Simulation summary

1. Si3GeSn2 in Imm2, (100) surface, 4.1 Å film, hydrogen-capped: PBEsol ionisation energy 4.85 eV
2. GeSb₂SeTe₃ in No. 160, nanosheet, 1 ML: r2SCAN+rVV10 (remark: doubtful: it includes the strain energy of another functional's geometry) formation enthalpy -0.08 eV atom⁻¹
3. PtSSe in No. 156: rev-vdW-DF2 a-axis lattice constant 3.681 Å, c 19.79 Å
4. Ga₂PAs in No. 156, neutral point defect V_P, 36-atom supercell: PBE mean radial displacement of the defect's first coordination shell (positive outward) -0.191 Å, largest displacement of a host atom 0.628 Å
5. MgS in P63mc, (10-10) surface, 10.4 Å film: PBEsol nearest-neighbor distance averaged over all atoms 2.379 Å, geometric slab thickness excluding atomic radii 9.780 Å, separation of the closest pair of atoms 2.294 Å
6. Rb2Au2I3Cl3 in P1: revTPSS computed band-gap energy 0.39 eV
7. HfGeO₄ in No. 65: HSE06@PBE computed band-gap energy 3.43 eV
8. ZrSnSe₄ in No. 10, nanosheet, 1 ML: rVV10 vacuum work function 5.89 eV
9. cubic TiAl₃: PBEsol volume 15.4 A^3/atom
10. B2 ZrOs, point defect Co_Os, Co doping level: 25%: r2SCAN density of states within about 0.4 eV of the Fermi energy 0.347 states/eV per atom, spin polarization near the Fermi level 40.19 %, net spin magnetic moment per cell 1.209 μ_B, largest local spin magnetic moment μ_spin 1.605 μ_B
11. Th₃B₂C₃ in No. 10, point defect O_B, 1 in every 8 substituted: PBEsol substitution energy -1.96 eV
12. GeSiO4 in Pmn21: PBE+D3(BJ) (remark: doubtful: it includes the strain energy of another functional's geometry) formation enthalpy -2.10 eV atom⁻¹
13. TiNbGe₂Si₂ in No. 5: PBEsol density of states within about 0.2 eV of the Fermi energy 0.280 states/eV per atom
14. Si₄GeC₃ in No. 215: PBEsol crystal density 3.615 g/cc, nearest-neighbor distance averaged over all atoms 1.995 Å, a-axis lattice constant 4.665 Å, mean separation ⟨d⟩ between carbon and its 4 closest neighbors 1.965 Å, mean separation ⟨d⟩ between germanium and its 4 closest neighbors 2.210 Å
15. tetragonal SrSnO3 in I4/mcm: MACE-MPA-0 (machine-learned potential) formation enthalpy -2.38 eV atom⁻¹
16. LaB₅C(110) in No. 99, film 11.8 angstroms in thickness: r2SCAN+SOC (remark: doubtful: it includes the strain energy of another functional's geometry) E_surf 1.97 J/m^2